## bimolecular gas-phase exchange SiH(CH₃)₃ + AlCl₃ → SiHCl(CH₃)₂ + Al(CH₃)Cl₂
CCSD(T)//ωB97X-D3(BJ) results
remark: not checked against measurements
enthalpic barrier at 298 K from infinitely separated reactants along the singlet reaction path: 118.7 kJ/mol

## HBr on the clean bixbyite Y$_{2}$O$_{3}$(111) surface, 0.52 intact molecules per nm²
r2SCAN+rVV10 results
remark: at best metastable, as a reacted form is lower in r2SCAN+rVV10
surface deformation energy: 0.02 eV
molecular deformation energy on adsorption: 0.00 eV
interaction energy of the deformed adsorbate and surface: -0.54 eV
ΔE$_{c}$,nl on adsorption (nonlocal dispersion term): -0.16 eV
ΔZPE_ads: 0.04 eV
highest harmonic wavenumber of the adsorbate: 2525 cm-1

## splitting of chemisorbed AlH$_{2}$Cl into adsorbed AlH$_{2}$ and a chlorine adatom on Al-terminated Al$_{3}$Ta(110)
rev-vdW-DF2 results
remark: this method missed its lab check; the top lies below the separated reactants or products
transition-state energy relative to the adsorbed reactant: 0.53 eV
transition-state energy relative to the gas-phase reactant: -1.58 eV

## gas-phase reaction Ru(iPr-fmd)3 → Ru(iPr-fmd)2 + iPr-fmd, iPr-fmd: N,N'-diisopropylformamidinato
PBE0-D3(BJ) results
R(Ru-N_LG) in the reactant, LG = leaving group: 2.092 angstrom
total Wiberg-Mayer bond index to the leaving ligand: 0.95
sum of Bader atomic charges over the leaving ligand in the reactant: -0.48 e
electronic dissociation energy to frozen fragments: 438 kJ/mol